{"formula": "CaV4O10(010) slab", "sg": "No. 25", "case": "terminated by half a layer of O, with VO beneath", "xc": "r2SCAN", "surface energy [J/m²]": 0.51}